According to GGA-PBEsol, Sc-doped polar orthorhombic Hf0.5Zr0.5O2 (Pca2₁) with Sc on 12.5% of cation sites and charge-compensating vacancies on 3.12% of O sites (epitaxial constraint: polar phase (111), biaxial strain 0%, orientation of lowest energy for this phase, 1 SQS, Hf14Zr14Sc4O62) (remark: not checked against measurements) has a shortest lattice parameter of the pseudocubic cell of 5.041 Å, an intermediate pseudo-cubic cell parameter of 5.083 Å and a pseudocubic long-axis length of 5.206 Å. At the HSE06 level, the complex formed by substitutional S on the O site and substitutional Sn on the Si site in alpha-quartz SiO2 (charge -1, spin 1/2, about C1 symmetry, nucleus: O with 1 Si at 1.57 Å and 1 Sn at 2.00 Å, 2.0 Å from the atom with the most spin) shows a principal component of A(¹⁷O) with the smallest absolute value of -14.7 MHz, an oxygen-17 hyperfine interaction tensor eigenvalue with the middle absolute value of -15.0 MHz, a principal component of A(¹⁷O) with the largest absolute value of -19.5 MHz and a core correction A1c to the ¹⁷O Fermi-contact hyperfine coupling of 0.43 MHz. At the r²SCAN level, an O atom (bonded to 3 Ga; 3.34 Å from the defect) at an O vacancy holding one H (charge -1; as H on metal; the missing O was bonded to 2 Ga and 2 Zn; nearest metals Ga at 1.6 Å, Ga at 2.1 Å, Zn at 2.4 Å, Zn at 3.3 Å and Zn at 3.4 Å) in amorphous Ga-Zn oxide (Ga:Zn = 2:1) (remark: such values missed their lab check; a learned potential made the glass; metals trap two of the electrons; includes a lasting rearrangement of the glass) shows an electric quadrupole coupling constant C_Q of the O-17 nucleus of 4.83 MHz and an electric field gradient asymmetry parameter of 0.28. According to HSE06 on r²SCAN geometries, an O atom (neighbours In at 2.06 Å (which has 5 O), In at 2.09 Å (5 O), In at 2.10 Å (6 O); 2.58 Å from the defect) at an O vacancy holding one H (charge -1; as H on metal; the missing O was bonded to 3 In; nearest metals In at 1.9 Å, In at 2.0 Å, In at 2.4 Å, In at 3.0 Å and Ga at 3.5 Å) in amorphous oxide with a metal composition of In:Ga:Zn = 3:2:1 (remark: such values missed their lab check; a learned potential made the glass; metals trap two of the electrons, and in HSE06 such forms are almost never as stable as charge +1; the sign means little, as η is near 1) has an electric quadrupole coupling constant C_Q of the O-17 nucleus of -3.81 MHz and an electric field gradient asymmetry parameter of 0.91. According to r²SCAN on PBEsol geometries, amorphous-phase W36Si54C10 (melt-quench model) (remark: a learned potential made the glass) has a rough W-derived fraction of the atom-projected DOS at the Fermi level of 83 %, a rough Si-derived fraction of the atom-projected DOS at the Fermi level of 14 % and a rough C-derived fraction of the atom-projected DOS at the Fermi level of 3 %. At the rev-vdW-DF2 level, CH3 adsorbed on Co/Si-terminated CoSi(100) precovered with 20.5 Co per nm² (1.17 nm² cell) shows a q_Bader(ads) of -0.30 e, a work-function difference between the surface with and without the adsorbate of -0.18 eV and a top harmonic vibrational frequency of the adsorbed species of 3012 1/cm. At the PBEsol on HSE06 geometries level, substitutional Te on the O site in beta-Ga2O3 [C2/m] (charge +1, spin 1/2, on the O site with 3 Ga at a mean 1.91 Å, about Cs symmetry, nucleus: Ga with 4 O at 1.82 to 1.89 Å, 3.12 Å from the atom with the most spin, mean of 2 alike) (remark: this charge is never the stable one; the isotropic part lacks core polarization) shows a Fermi contact term for ⁶⁹Ga of -19.9 MHz and an anisotropic part (A∥ − a_iso)/2 of the ⁶⁹Ga hyperfine interaction of 1.02 MHz. At the ωB97M-V/C-PCM//B3LYP-D4 level, Ge-O bond breaking by H3PO4(aq) in SiGe modeled as a Ge(SiH3)3-OH cluster (microsolvated by 3 additional H2O, c(etchant) = 1 mol/L, direct path without an adduct) (remark: this method missed its lab check; the change with temperature is unreliable) shows a log10 of the per-bond transition state theory rate in s⁻¹ at 80 °C in 1 M etchant of 2.5 and a log10 of the per-bond transition state theory rate in s⁻¹ at 160 °C in 1 M etchant of 2.4. At the optB86b-vdW on r²SCAN geometries level, Ru diffusion by exchange with a vacancy in IrSi [Pnma] (Ir-site species + V_Ir pair, cell setting with b < a < c) (remark: the same calculation in r2SCAN missed its lab check; an upper bound) shows a diffusion activation energy at constant vacancy concentration of 2.55 eV. According to RPBE, the complex formed by a substitutional C dopant and a substitutional N dopant in diamond-cubic Ge (at the measured lattice, charge -1, C3v symmetry, local vibrational mode: the 2nd highest of 3, 2-fold degenerate) (remark: the cell may be too small) has a harmonic frequency calculated in the 64-atom host supercell with one k-point of 565 1/cm. According to rev-vdW-DF2, the band of the O-H stretch of hydrogen-bonded OH bonded to Ga and In (one mode per cell) at the reacting site before the step O-AlCl2* + H2O → O-AlCl(OH)* + HCl (earlier: AlCl3 monomer binds at O-H and loses Cl as HCl) on a-InGaZnO4 surface at a coverage of 6.9 OH/nm² (1.2 nm² supercell) (remark: not checked against measurements; one small patch, and a learned potential made the glass) has an infrared intensity per cell for polarization perpendicular to the surface of 12 km/mol. According to HSE06, the complex formed by substitutional Zn on the Sn site and interstitial H in cassiterite (SnO2) (charge 0, spin 1/2, about C1 symmetry, nucleus: Zn with 4 O at 1.95 to 2.18 Å, part of the defect, 2.35 Å from the atom with the most spin) (remark: the isotropic part lacks core polarization) has a ⁶⁷Zn A-tensor principal value closest to zero of -3.11 MHz, a middle ⁶⁷Zn A-tensor principal value (ordered by magnitude) of -3.49 MHz and a zinc-67 hyperfine interaction along the principal axis of strongest coupling of -3.78 MHz.